Within DFT-r2SCAN, Hf4As3P in P-3m1 is found to have a cell volume per atom of 19.2 Å³ per atom.